Simulation summary

boundary diffusion of S along the commensurate (coincidence) Rh(111)/3C-SiC(111) interface, Si termination, matched at 4:3 surface cells, rotated by 30°, SiC strained by 0.7% and 0.7% by r2SCAN (remark: this method missed its lab check; an idealized interface) → Em of the S–vacancy complex on Rh sites, ∥ [-101] 0.98 eV, Em of the S–vacancy complex on Rh sites, ∥ [1-21] 0.98 eV, S interstitial(cy) migration barrier along [-101] 1.36 eV, S interstitial(cy) migration barrier along [1-21] 1.36 eV
diffusion of S along the Σ9 (114)[1-10] symmetric tilt grain boundary of fcc Rh by RPBE (remark: the same calculation in r2SCAN missed its lab check) → Em of the S–vacancy complex on Rh sites, ∥ [1-10] 0.88 eV, Em of the S–vacancy complex on Rh sites, ∥ [22-1] 1.30 eV, S interstitial(cy) migration barrier along [1-10] 0.89 eV, S interstitial(cy) migration barrier along [22-1] 2.27 eV